First-principles data

- ordered CsLiCdSe₁.₅S₀.₅ (No. 5): r²SCAN calculated density 4.571 g/cm³, average nearest-neighbour interatomic distance 2.827 angstrom, lattice constant a 6.178 angstrom, lattice parameter b 14.72 angstrom, c-axis length 6.179 angstrom, β angle of the conventional unit cell 90.23 degrees
- MgCoO₂ (No. 123): r²SCAN (remark: not the ground state) calculated density 5.112 g/cm³, average nearest-neighbour interatomic distance 2.090 angstrom, ⟨d⟩ from the Co site to its 6 NNs 2.107 angstrom
- NbRuBi (No. 216): r²SCAN calculated density 10.82 g/cm³, average nearest-neighbour interatomic distance 2.718 angstrom, lattice constant a 6.277 angstrom, ⟨d⟩ from the Bi site to its 4 NNs 2.718 angstrom
- PdMn₇ (No. 225), -1% biaxial strain parallel to (001): GGA-PBEsol (remark: doubtful) calculated density 9.220 g/cm³, average nearest-neighbour interatomic distance 2.470 angstrom, distance from palladium to the closest atom in its first coordination shell 2.470 angstrom, distance from palladium to the furthest atom in its first coordination sphere 2.517 angstrom, strain along the (001) plane normal 2.686 %